Simulation summary

| Crystal | Symmetry | Case | Method | Remark | Result |
|---|---|---|---|---|---|
| an isolated pair of neutral V and Cr atoms | - | lowest electronic state found, spin-unrestricted | scalar-relativistic r²SCAN | - | ⟨S²⟩ value at R = 1.1 Å 0.75; ⟨S²⟩ value at R = 1.2 Å 0.75; ⟨S²⟩ value at R = 1.3 Å 0.75; ⟨S²⟩ value at R = 1.4 Å 0.75; ⟨S²⟩ value at R = 1.5 Å 1.15; ⟨S²⟩ value at R = 1.6 Å 1.72 |
| hydrogenated amorphous silicon carbonitride (SiCN:H) with 39% H (modelled as Si36N22C28H54) | - | reaction Si-N + HCl → Si-Cl + H-N of one molecule with one Si-N bond, mean over 3 typical bonds | rev-vdW-DF2 on r²SCAN+rVV10 geometries | barely checked against measurements; the glass is a bond-switching model; probably about 0.2 eV too low, to judge by coupled cluster on molecules; many such bonds gave no path; at some sites a higher saddle may lie on the way; at some sites the molecule is no longer intact at the start | activation energy Ea from the lowest-energy pre-reaction state at the bond 0.98 eV |
| a-InGaZnO4 at a low density of 4.75 g/cm³ | - | Zn atom (bonded to 4 O; 3.55 Å from the defect) at interstitial H (charge +1; as a hydroxyl; nearest metals Zn at 2.4 Å, In at 2.5 Å, Zn at 2.8 Å, Zn at 2.9 Å and Ga at 3.2 Å) | r²SCAN | not checked against measurements; a learned potential made the glass; includes a lasting rearrangement of the glass; without the cell's charged background, about 0.2 eV higher per unit of positive charge; with the core hole its sign may differ | ΔEB(Zn 1s, initial state) with respect to the pristine-film Zn average -0.18 eV; initial-state Zn 1s core-level binding energy shift relative to the same atom in the defect-free structure -0.05 eV |
| gaseous BiCl2⁻ | - | triplet, anion of: bismuth dichloride | PBE0-D3(BJ)//ωB97X-D3(BJ) | - | relative electronic energy of the singlet (triplet = 0) 0.25 eV |
| Mo(N(CH3)2)4 adsorbed on Mo(110) precovered with 1.7 N(CH3)2 per nm² | - | in-plane cell area 1.75 nm² | r²SCAN+rVV10//rev-vdW-DF2 | the same calculation in rev-vdW-DF2 missed its lab check on clean surfaces | binding energy to the surface (negative if bound) -3.98 eV |
| reaction [TeO(OH)5]⁻ + C3H4O4 ⇌ [Te(C3H2O4)(OH)5]⁻ + H2O in aqueous solution | - | ligand, in any protonation state: malonate | ωB97M-V/SMD//B3LYP-D4 with no outer waters | not checked against measurements, and ωB97M-V/SMD's mean absolute error on binding constants is 8.1 log units | logarithm of the equilibrium constant (log_10 K) at 25 °C 2.0; standard Gibbs free energy of reaction at 25 °C -11.3 kJ/mol |
| Al3Sc | Pm-3m | Cl interstitial defect, another low-lying interstitial site, chlorine adjacent to 3 aluminum and 1 scandium atoms, 1.67 Å from the nearest aluminum position in the perfect crystal | r²SCAN+rVV10 on rescaled r²SCAN geometries | not checked against measurements | relative energy (above r2SCAN's most stable site, which has Cl next to 4 Al and 2 Sc, host Al displaced off the lattice sites; without zero-point energy) 0.05 eV |
| gaseous Fe(dmbd) | - | name: (2,3-dimethylbutadiene)iron | binary-encounter-Bethe (BEB) theory on Hartree-Fock orbitals with an ωB97M-V threshold | not checked against measurements; its ionization threshold is unsure; Hartree-Fock's electronic state may differ from DFT's | maximum of the total ionization cross section σ_ion(E) for electron collisions 18.1 Å²; energy of the electron-impact ionisation cross-section maximum 74 eV |
| rutile TiO2 with 2 Al for Ti and 1 O vacancy in 8 formula units | - | lowest arrangement found, (001) film at +2% biaxial strain, space group Cm, the ideal rutile cell's axes a ≤ b | r²SCAN+rVV10 | this method missed its lab check; r2SCAN+rVV10 missed a lab check of how strain shifts anatase's soft mode; undoped rutile TiO2 comes out much too soft | soft TO mode frequency for E ∥ a 268 cm-1; frequency of the soft mode polarized along b 268 cm-1; c-axis soft-mode frequency 134 cm-1; Δε_soft/ε_ion along a 0.16; b-axis soft-mode contribution normalized to the b-axis ionic dielectric constant 0.16; ratio of the soft-mode dielectric strength to the ionic permittivity along c 0.48 |
| gaseous SnF(NH2)2 | - | name: diamidofluorotin | binary-encounter-Bethe (BEB) theory on Hartree-Fock orbitals with an ωB97M-V threshold | not checked against measurements | σ_ion (total, electron impact, 10 eV) 0.165 Å²; σ_ion (total, electron impact, 12 eV) 0.492 Å²; σ_ion (total, electron impact, 15 eV) 1.29 Å²; σ_ion (total, electron impact, 20 eV) 3.09 Å²; σ_ion (total, electron impact, 30 eV) 5.99 Å²; σ_ion (total, electron impact, 50 eV) 8.53 Å² |
| conversion of adsorbed CH3CH2C(O)CHCHCHCH and adsorbed oxygen into adsorbed CH3CHC(O)CHCHCHCH and adsorbed OH on Rh(111) | - | - | rev-vdW-DF2 | this method missed its lab check; the barrier may be too low, as DFT didn't follow the whole path | ETS − EIS, with the reactants adsorbed separately as the initial state 0.88 eV |
| niobium-doped 2H-MoTe2 (P63/mmc) at a doping level of 4.1×10²⁰ atoms/cm³ (3.12% Mo-site substitution) | - | non-SOC calculation, bulk layered phase, ordered array of charge-neutral dopants, undoped lattice constants from r2SCAN+rVV10 | LAK on r²SCAN+rVV10 geometries | the same calculation in HSE06 missed its lab check | theoretical ΔEg on doping (host-like band edges) -0.020 eV |
| baddeleyite-type HfO2 | - | Y atom occupying a Hf lattice site, q = -1 | GGA-PBEsol | - | Y–O distance (7th nearest O atom) 2.32 Å; Y–O stretching force constant for the 7th nearest O atom 2.4 eV/Å² |
| the reaction TaCl5* + SiH3* → TaCl4* + SiH3Cl* on Si-terminated TaSi2(10-12) | - | - | harmonic transition-state theory on r²SCAN+rVV10//rev-vdW-DF2 | the same calculation in rev-vdW-DF2 missed its lab check on barriers; the barrier may be far too high, as the path may not begin at the reactant's lowest pose; further bonds break past the saddle | lg(kf/s⁻¹) at 200 °C, site-normalised, unit coverages 1.8; lg(kf/s⁻¹) at 300 °C, site-normalised, unit coverages 3.8; lg(kf/s⁻¹) at 400 °C, site-normalised, unit coverages 5.2; log10 of the backward rate constant in site⁻¹ s⁻¹ at 300 °C and unit coverages 3.8 |
| C DB with three Si nearest neighbours near the interface of SiO2/4H-SiC, polar faces | - | 0.8 Å into the 4H-SiC from interface 2, the C face, (000-1), of 4H-SiC against SiO2, total charge +1, reaction: among the atoms of C-H + H on an anion, a step that breaks C-H and C-H and forms H-H | HSE06 + transition-state theory with a kT/h prefactor | one path at one site in one model; a more direct path may be much lower; a higher saddle may be missing; this method missed its lab check | log₁₀ of the forward reaction rate (s⁻¹) including zero-point energy at 125 °C -23.4; log₁₀ of the forward reaction rate (s⁻¹) including zero-point energy at 400 °C -8.3; base-10 logarithm of the reverse rate constant (s⁻¹) including zero-point energy at 125 °C 0.2; base-10 logarithm of the reverse rate constant (s⁻¹) including zero-point energy at 400 °C 5.6 |
| Si | - | vacancy–Se complex (Va_Si–Se_Si), charge +1, spin 1/2, about Cs symmetry, nucleus: Si with 3 Si at 2.34 Å, with the most spin | PBEsol on HSE06 geometries | - | Voronoi atomic spin population ρ 0.382 electrons |
| pristine Ru(0001) | - | reaction [C5H9O2]* + Hf(NMe2)4 → NMe2* + [C5H9O2]Hf(NMe2)3* (Hf(NMe2)4 = tetrakis(dimethylamido)hafnium) at a full inhibitor layer of pivalic acid (bound by tBuCOOH → C5H9O2* + ½ H2; 3.8 per nm²), A = 1.57 nm² per cell | r²SCAN+rVV10 | not checked against measurements; a chelated product may be lower; a product has no bond to the surface, and might desorb | ΔE, separated reactants → adsorbed products -0.91 eV |
| InCl2⁻ formation through loss of neutral SiH3O in DEA to gaseous InCl2(OSiH3) | - | - | B2GP-PLYP-D3(BJ)//ωB97X-D3(BJ) | not checked against measurements | thermochemical threshold Eth(0 K) 0.38 eV |
| monoclinic ZrO2 | P21/c | Te atom occupying an O lattice site, lowest-energy structure taken separately for each charge | HSE | not checked against measurements | relaxation volume of the defect with charge -1, electron chemical potential at the VBM 14.5 Å^3; defect relaxation volume in charge state -1 at EF = E_CBM 15.0 Å^3 |
| the aqueous cleavage of the Ge-N bond of Ge(OH)3-NH2 (a cluster model of the oxidised surface of a nitride of Ge) by water | - | 3 further explicit waters, in pure water, associative path | PBE0-D3(BJ)/SMD//B3LYP-D4 | this method missed its lab check; the change with temperature is unreliable | decadic logarithm of the Eyring–Polanyi rate per bond in s⁻¹ at 80 °C in neat water 5.8; decadic logarithm of the Eyring–Polanyi rate per bond in s⁻¹ at 160 °C in neat water 5.5 |
| the aqueous cleavage of the Ga-N bond of Ga(OH)2(H2O)-NH2 (a cluster model of GaN) by HF | - | 3 further explicit waters, etchant at 1 mol/L, a path on which the metal first binds the new group | ωB97M-V/SMD//B3LYP-D4 | this method missed its lab check; the change with temperature is unreliable; the metal has fewer neighbors than in many solids, so may react far more easily than its film; the metal may hold too few waters; ωB97M-V's barriers on metals are below measured ones | ΔG‡ at 80 °C (maximum rise in G from the reactants or any prior minimum) 42.3 kJ/mol; common logarithm of the transition-state theory (TST) rate per bond per second in 1 molar etchant at 80 °C 6.6 |
| cluster of 2 Ag atoms on the clean Ta termination of θ-TaN(0001) | - | lowest-energy structure found, unreacted with the surface | GGA-PBEsol | the same calculation in r2SCAN+rVV10 missed its lab check | energy released per atom when isolated adatoms aggregate into the cluster (positive if exothermic) 0.02 eV; energy to remove one atom from the cluster as an isolated adatom 0.04 eV; energy per metal atom referenced to the bulk phase of the metal -0.33 eV; E_bind per atom, free-atom reference (positive = stable) 3.42 eV |
| amorphous Si3N4 surface with 4.3 NH2 nm⁻² and 4.3 NH nm⁻² | - | reaction N-H* + WOCl4 → N-WOCl3* + HCl, A = 1.16 nm² per cell | HSE06-D3(BJ)//r²SCAN+rVV10 | r2SCAN+rVV10 missed its lab check on barriers; its edge-sharing tetrahedra may be unusually reactive; one patch of a glass that a learned potential made; the saddle may be that of another motion; the slab has a lower form | energy of the transition state with respect to the separated reactants -0.93 eV |
| bare TiN(100) | - | reaction Ru(PhEt)(Et-chd) → Ru(PhEt)* + Et-chd* (Ru(PhEt)(Et-chd) = (1-ethyl-1,4-cyclohexadiene)(ethylbenzene)ruthenium) at a full inhibitor layer of bis(dimethylamino)dimethylsilane (bound by SiMe2(NMe2)2 → SiC4H12N* + C2H6N*; 1.1 per nm²), less one molecule per cell,, 1.78 nm² cell, gas at 10 Pa | transition-state theory on optB88-vdW//r²SCAN+rVV10 | not checked against measurements; from a constrained structure, not a true saddle; its electronic state is in doubt; with estimated vibrations | Arrhenius activation energy at 250 °C, relative to the adsorbed state 0.70 eV; log10[k(250 °C)/s⁻¹] for the adsorbed precursor state reacting 6.4; log10 of the backward rate constant (s⁻¹) at 250 °C -3.0; log10 of the reactive sticking probability at 250 °C -0.1 |
| Ta | Im-3m | randomly placed interstitial O atoms, 12.0 per 100 lattice sites | GGA-PBEsol | - | typical O–O nearest-neighbor distance 3.65 Å; typical dNN(O→Ta) 2.02 Å; typical Ta–Ta nearest-neighbor distance 2.75 Å |
| gaseous Ti(tBu)Cl3 | - | name: (tert-butyl)trichlorotitanium | ωB97M-V//ωB97X-D3(BJ) | not checked against measurements | IE_v 9.28 eV; EA_vert 1.81 eV; EA_ad 2.38 eV; anion vertical electron detachment energy (VEDE) 2.75 eV |
| gaseous SnEt4 | - | name: tetraethyltin | ωB97M-V//ωB97X-D3(BJ) | not checked against measurements | IE_v 8.86 eV; adiabatic IP 7.95 eV |
| transition-state structure for vapor-phase formation of Hf(OSiH2OSiH2OSiH2OSiH2Cl)Cl3 from HfCl4 and cyclo-(OSiH2OSiH2OSiH2OSiH2) | - | singlet path; second reactant: a molecular model of a siloxane ring of four Si; surface modeled: silica | ωB97X-D3(BJ) | another of the model's groups binds in the highest saddle, which may lie too low | forming Si–Cl bond length 2.21 Å; MBO of the forming Si–Cl bond 0.86 |
| 3R-MoS2 | R3m | interstitial C, in the growth that favours it most, with chemical potentials relative to the elements of 0 eV for C | r²SCAN+rVV10 with HSE06 band edges | a lower state may be missing; not checked against measurements | formation energy (charge +2, Fermi level at VBM) 4.59 eV; formation energy (charge +1, Fermi level at VBM) 3.91 eV; formation energy (charge 0, Fermi level at VBM) 3.88 eV; defect formation energy with EF halfway between the VBM and CBM 3.88 eV |
| gas-phase dissociative ionization e⁻ + SnH2(NMe2) → SnH2⁺ (as loosely held pieces) + NMe2 + 2 e⁻ | - | - | r²SCAN-D4//ωB97X-D3(BJ) | not checked against measurements | thermochemical threshold Eth(0 K) 9.44 eV |
| NiAl | Pm-3m | compressive loading in the [110] direction, uniaxial stress state | r²SCAN | - | relative volume change at 12% compressive strain -1.8 %; relative volume change at 14% compressive strain -1.5 % |
| third intermediate in the aqueous cleavage of the Si-O bond of Si(OH)F2-OSiH3 (a cluster model of SiO2) by water (helped by acetic acid) | - | 3 further explicit waters, etchant at 1 mol/L, associative path; at this point: adduct | ωB97M-V/SMD//B3LYP-D4 | - | Si-O WBO (bond to leaving group) 0.39; IAO-derived charge of the silicon center 1.97 e; q_IAO(leaving O) -0.87 e |